When the (100) surface plane of ordered GaP0.8Sb0.2 [I-4, #82] (13.2-Å-thick slab) is calculated with DFT (PBEsol), the E_vac − E_VBM is 4.7 eV.
When Ta-site Cr (Cr_Ta) in thoreaulite (O6SnTa2) (1 in every 8 substituted) is calculated with r2SCAN meta-GGA, the computed widest DOS gap near the Fermi level E_F is 1.078 eV and the computed energy of the lowest unoccupied state relative to the highest occupied state is 0.078 eV.